crystal	space group	method	result
HfCaCsF$_7$	Cmcm	HSE06	calculated E$_g$^dir 8.99 eV; calculated E$_g$ (with SOC) 8.91 eV; calculated lowest direct bandgap including spin-orbit interaction 8.98 eV
dizirconium silicide	Pnma	r²SCAN	Curie–Weiss temperature 55 K
AlNi$_6$Hf$_2$	P$\bar{3}$m1	r²SCAN	R at λ = 450 nm 58 %; R at λ = 550 nm 60 %; R at λ = 633 nm 61 %; R at λ = 650 nm 62 %
In$_3$Ag$_2$CuMg$_3$	P$\bar{6}$2m	r²SCAN	E$_f$ -0.16 eV/atom